Simulation summary

formula  space group  case  method  remark  surface energy γ [J/m^2]
Hf2TiN  Immm  (010)-oriented surface, thickness t = 4.1 Å  DFT-r2SCAN  -  1.92
Tl2WCl4Br2  C2/m  (001) surface, 11.4 Å film  DFT-PBEsol  -  0.06
K2PtAs2  Cmcm  (100)-oriented surface, thickness t = 9.5 Å  DFT-r2SCAN  -  0.38
Ti2Co3Ga  P-3m1  (10-10)-oriented surface, thickness t = 10.6 Å  MS-PBEl  doubtful: it includes the strain energy of another functional's geometry  2.63
ZrAg4  I4/m  (110)-oriented surface, thickness t = 9.2 Å  DFT-r2SCAN  -  1.30
MgRh2Ni  I-4m2  (100)-oriented surface, thickness t = 3.7 Å  SevenNet-l3i5 (machine-learned potential)  -  1.39
nickel disulfide  Pnnm  (100)-oriented surface, thickness t = 4.5 Å  DFT (LDA)  doubtful: it includes the strain energy of another functional's geometry  1.01
Ca6Pt5Ag  Cmmm  (010)-oriented surface, thickness t = 22.0 Å  PET-OMat-S (machine-learned potential)  -  0.70
Pd2NiTe6  C2/m  (010)-oriented surface, thickness t = 4.0 Å  DFT-r2SCAN  -  0.39
Sr2Pd2Al  Fdd2  (100)-oriented surface, thickness t = 7.7 Å  DFT-PBEsol  -  0.96
HfTiTaPd  P4mm  (110)-oriented surface, thickness t = 6.8 Å  MACE-MPA-0 (machine-learned potential)  -  1.77
UPAs  P4/nmm  (100) surface, 3.8 Å film  DFT-PBEsol  -  1.39
beryllium diphosphide  P4_12_12  (001)-oriented surface, thickness t = 8.5 Å  MS2  doubtful: it includes the strain energy of another functional's geometry  0.83
tungsten digermanide  Pnma  (100)-oriented surface, thickness t = 12.7 Å  DFT-PBEsol  -  2.05
ZrTa2C3  I4/mmm  (001)-oriented surface, thickness t = 13.5 Å  DFT-PBEsol  -  1.86
BaCuMnSe3  Cmcm  (110)-oriented surface, thickness t = 3.8 Å  DFT-r2SCAN  -  0.39